First-principles data

* Mo₂AsB in P6̄m2: PET-OMAD-S (machine-learned potential) (remark: without LO-TO splitting) highest Γ-point phonon frequency 602 cm⁻¹
* Zr (zirconium) in Fm3̄m: PBEsol N(E) within ~0.2 eV of E_F 1.418 states/eV per atom, ⟨v_F⟩ 5.114 10⁵ m/s, orientationally averaged unscreened plasma frequency 6.886 eV, direction-averaged ρλ 5.686 10⁻¹⁶ Ω m²